- Ba(BF4)F (P3): r2SCAN+rVV10 (remark: without LO-TO splitting) highest zone-center phonon 1085 cm⁻¹
- Na3LiTi2O6 (P3112): HSE06 (remark: without LO-TO splitting) highest zone-center phonon 724 cm⁻¹
- KI2Cl (P2/m): r2SCAN+rVV10 (remark: without LO-TO splitting) highest zone-center phonon 188 cm⁻¹
- Zr5F16 (P4/nnc): r²SCAN (remark: without LO-TO splitting) highest zone-center phonon 574 cm⁻¹
- WO3 (tungstic oxide) (R3): r²SCAN (remark: without LO-TO splitting) highest zone-center phonon 1003 cm⁻¹
- Sc2Se3 (R-3): r²SCAN (remark: without LO-TO splitting) highest zone-center phonon 312 cm⁻¹
- Cs2RbBiCl6 (R-3): r2SCAN+rVV10 (remark: without LO-TO splitting) highest zone-center phonon 266 cm⁻¹
- KSbTe2 (Fd-3m): r2SCAN+rVV10 (remark: without LO-TO splitting) highest zone-center phonon 146 cm⁻¹
- KNbB2O6 (Cm): r2SCAN+rVV10 (remark: without LO-TO splitting) highest zone-center phonon 1361 cm⁻¹
- ZrVO3(PO4) (P21/c): r²SCAN (remark: without LO-TO splitting) highest zone-center phonon 1183 cm⁻¹
- RbAlMo2O8 (rubidium aluminium molybdate) (P-3m1): HSE06 (remark: without LO-TO splitting) highest zone-center phonon 1040 cm⁻¹
- K3V3O6(AsO4)2 (P31m): r²SCAN (remark: without LO-TO splitting) highest zone-center phonon 1028 cm⁻¹